Computed values

| Formula | Case | Method | Remark | ΔH(298 K) relative to separated reactants [kJ/mol] |
|---|---|---|---|---|
| product complex for the gas-phase ligand-exchange reaction MoO₂F₂ + TiCl₄ → MoO₂ClF + TiCl₃F | spin multiplicity 1 | r2SCAN-D4//ωB97X-D3(BJ) | not checked against measurements | -41.1 |
| intermediate complex on the reactant side of the transition state for the gas-phase insertion SnCl₂ + GeH₂ → Sn(GeH₂Cl)Cl | spin multiplicity 1 | PW6B95-D3(BJ)//ωB97X-D3(BJ) | not checked against measurements | -123.7 |
| reactant complex of the gas-phase abstraction Cu(P(CH3)3)Cp + Cl → Cu(P(CH2)(CH3)2)Cp + HCl | 2S+1 = 2 | PBE0-D3(BJ)//ωB97X-D3(BJ) | not checked against measurements | -236.7 |
| product complex of the gas-phase ligand exchange Ti(CH3)2Cp2 + AlCl3 → Ti(CH3)Cp2Cl + Al(CH3)Cl2 | spin multiplicity 1 | PW6B95-D3(BJ)//ωB97X-D3(BJ) | not checked against measurements | -146.1 |
| reactant adduct in the vapor-phase ligand-exchange step RuCl₄ + SiH(CH₃)₃ → RuHCl₃ + SiCl(CH₃)₃ | spin multiplicity 1 | r2SCAN-D4//ωB97X-D3(BJ) | not checked against measurements; a ground state's spin is unsure | -46.7 |
| reactant complex of the gas-phase abstraction Al(CH3CH(CH3)O)(CH3)2 + Cl → Al(CH3CH(CH2)O)(CH3)2 + HCl | 2S+1 = 2 | PBE0-D3(BJ)//ωB97X-D3(BJ) | not checked against measurements | -198.6 |
| product complex (PC) for HfH₂Cl₂ + H₂ → HfH₃Cl + HCl (protolysis, gas phase) | spin multiplicity 1 | ωB97M-V//ωB97X-D3(BJ) | not checked against measurements | 176.3 |
| entrance-channel complex of the gas-phase MoOCl₄ + SiH₃OSiOSiH₃ → MoO(SiCl(OSiH₃)₂)Cl₃ reaction | singlet; second reactant: a molecular model of a twofold Si, which is a silylene; surface modeled: silica | PW6B95-D3(BJ)//ωB97X-D3(BJ) | not checked against measurements | -55.5 |
| reactant complex of the gas-phase abstraction Ir(MeCp)(chd) + F → Ir(cyclo[C(CH2)CHCHCHCH])(chd) + HF | doublet; chd: 1,3-cyclohexadiene | r2SCAN-D4//ωB97X-D3(BJ) | not checked against measurements | -216.2 |
| intermediate of the gas-phase ligand exchange TiCpCl3 + Al(CH3)3 → Ti(CH3)Cl3 + Al(CH3)2Cp | spin singlet, original and newly formed bonds coexisting | PBE0-D3(BJ)//ωB97X-D3(BJ) | not checked against measurements | 97.1 |
| ligand-transfer intermediate in the gas-phase reaction RhCl(PF₃)₂ + Al(C₂H₅)₃ → Rh(C₂H₅)(PF₃)₂ + Al(C₂H₅)₂Cl | spin singlet, original and newly formed bonds coexisting | ωB97M-V//ωB97X-D3(BJ) | not checked against measurements | -174.9 |
| the reactant complex of the gas-phase ligand exchange SnCl2 + Ga(CH3)3 → Sn(CH3)Cl + Ga(CH3)2Cl | singlet | r2SCAN-D4//ωB97X-D3(BJ) | not checked against measurements | -22.5 |
| the product complex of the gas-phase protolysis TaCp(CO)4 + HI → TaI(CO)4 + CpH | singlet | PW6B95-D3(BJ)//ωB97X-D3(BJ) | not checked against measurements | -8.7 |
| intermediate of the gas-phase oxidative addition Rh(EtCp)(CO) + CH4 → RhH(EtCp)(CH3)(CO) | spin singlet, original and newly formed bonds coexisting | r2SCAN-D4//ωB97X-D3(BJ) | not checked against measurements | -51.2 |
| reactant complex of the gas-phase ligand exchange SiH(N(CH3)2)3 + AlCl3 → SiHCl(N(CH3)2)2 + Al(N(CH3)2)Cl2 | spin multiplicity 1 | r2SCAN-D4//ωB97X-D3(BJ) | not checked against measurements | -146.6 |
| reactant complex of the gas-phase ligand exchange AlF3 + Si(CH3)3(N(CH3)2) → Al(N(CH3)2)F2 + SiF(CH3)3 | spin multiplicity 1 | PW6B95-D3(BJ)//ωB97X-D3(BJ) | not checked against measurements | -186.7 |
| the product complex of the gas-phase protolysis Pt(OH)F5 + H2O → Pt(OH)2F4 + HF | triplet | ωB97M-V//ωB97X-D3(BJ) | not checked against measurements; strong spin-orbit coupling is left out | -97.6 |
| an intermediate of the gas-phase silylation Ni(CH2CHCH2)Cp + Si2Cl6 → Ni(SiCl3)Cp + SiCl3CH2CHCH2 | singlet, whose only reacting bonds are the old Ni-C and the new Ni-Si | r2SCAN-D4//ωB97X-D3(BJ) | not checked against measurements | -37.8 |
| ligand-transfer intermediate in the gas-phase reaction SnCl₂ + BBr₃ → SnBrCl + BBr₂Cl | spin singlet, original and newly formed bonds coexisting | ωB97M-V//ωB97X-D3(BJ) | not checked against measurements | -39.8 |
| reactant complex (RC) of the protolysis SiF₄(g) + HN(CH₃)₂(g) → SiF₃N(CH₃)₂(g) + HF(g) | spin multiplicity 1 | PW6B95-D3(BJ)//ωB97X-D3(BJ) | not checked against measurements | -54.2 |
| reactant adduct in the vapor-phase ligand-exchange step MoHCl₃ + AlH₃ → MoH₂Cl₂ + AlH₂Cl | spin triplet | ωB97M-V//ωB97X-D3(BJ) | not checked against measurements | -86.4 |
| reactant adduct in the vapor-phase ligand-exchange step Nb(CH₃)₂Cl₃ + Al(CH₃)₃ → Nb(CH₃)₃Cl₂ + Al(CH₃)₂Cl | spin multiplicity 1 | ωB97M-V//ωB97X-D3(BJ) | not checked against measurements | -32.8 |
| reactant adduct in the vapor-phase ligand-exchange step ScBr₃ + SiF₄ → ScBr₂F + SiBrF₃ | spin multiplicity 1 | r2SCAN-D4//ωB97X-D3(BJ) | not checked against measurements | -52.6 |
| reactant complex (RC) of the protolysis RhF₆(g) + H₂O₂(g) → Rh(OOH)F₅(g) + HF(g) | quartet spin state | PW6B95-D3(BJ)//ωB97X-D3(BJ) | not checked against measurements | -223.7 |
| product complex of the gas-phase reaction Ru(cyclo[CHCHCHCHN])(EtCp) + Si(OH)3(Si(OH)3) → Ru(Si(OH)3)(EtCp) + Si(OH)3(cyclo[NCHCHCHCH]) | singlet; second reactant: a molecular model of an oxygen vacancy, which is an Si-Si bond; surface modeled: silica | PBE0-D3(BJ)//ωB97X-D3(BJ) | not checked against measurements | -86.2 |
| the reactant complex of the gas-phase protolysis Ga(C2H5)2Cl + HCl → Ga(C2H5)Cl2 + C2H6 | singlet | r2SCAN-D4//ωB97X-D3(BJ) | not checked against measurements | -28.8 |
| ligand-transfer intermediate in the gas-phase reaction HfI₄ + BCl₃ → HfClI₃ + BCl₂I | spin singlet, original and newly formed bonds coexisting | PW6B95-D3(BJ)//ωB97X-D3(BJ) | not checked against measurements | -8.3 |
| the product complex of the gas-phase protolysis RuOF4 + (CH3)3CNH2 → RuO((CH3)3CNH)F3 + HF | singlet | PW6B95-D3(BJ)//ωB97X-D3(BJ) | not checked against measurements | -143.1 |
| reactant complex of the gas-phase oxidative addition Ru(tmm)(CO)2 + SiHCl3 → RuH(SiCl3)(tmm)(CO)2 | singlet; tmm: trimethylenemethane | r2SCAN-D4//ωB97X-D3(BJ) | not checked against measurements | -57.9 |
| product complex of the gas-phase abstraction Sc(N(CH3)2)3 + O → Sc(CH3NCH2)(N(CH3)2)2 + OH | spin triplet | PBE0-D3(BJ)//ωB97X-D3(BJ) | not checked against measurements | -390.1 |
| ligand-transfer intermediate in the gas-phase reaction In(C₂H₅)₂Cl + Zn(C₂H₅)₂ → In(C₂H₅)₃ + Zn(C₂H₅)Cl | on the singlet surface but off the reaction path, with the old bonds as well as the new | ωB97M-V//ωB97X-D3(BJ) | not checked against measurements | -60.8 |
| reactant complex of the gas-phase abstraction Ti(CH3CH(CH3)O)4 + OH → Ti(CH3CH(CH2)O)(CH3CH(CH3)O)3 + H2O | 2S+1 = 2 | ωB97M-V//ωB97X-D3(BJ) | not checked against measurements | -73.6 |